Ga-site-doped GaAs (F-43m) with 8.1×10²⁰ C atoms per cm³ (3.7% of that sublattice), neutral dopants in a periodic supercell, lattice constants fixed at the undoped r2SCAN values, -43m site symmetry | r²SCAN (remark: not checked against measurements) | mean C nearest-neighbour bond length: 2.172 Å | C off-centering distance: 0.00 Å | mean undoped-host bond length at the substitution site: 2.454 Å
C-doped Si3Ge (P-4m2, 2.08% of Ge sites substituted, 2.5×10²⁰ cm⁻³), ordered alloy at its undoped r2SCAN lattice constants, regularly spaced neutral dopants with local -42m symmetry | r²SCAN (remark: not checked against measurements) | mean C nearest-neighbour bond length: 2.020 Å | C off-centering distance: 0.00 Å | mean undoped-host bond length at the substitution site: 2.396 Å
C-doped Si3Ge (P-4m2, 0.694% of Si sites substituted, 2.5×10²⁰ cm⁻³), ordered alloy, periodic array of neutral dopants, site beside 4 Si, at the undoped r2SCAN lattice, site symmetry -42m | r²SCAN (remark: not checked against measurements; another form is close in energy, and other methods may prefer it) | mean C nearest-neighbour bond length: 2.023 Å | C off-centering distance: 0.00 Å | mean undoped-host bond length at the substitution site: 2.362 Å | mean Δa/a0 (free cell): -0.211 % | Δc/c upon cell relaxation: -0.210 % | lattice strain ε⊥c for an unconstrained cell: -0.211 %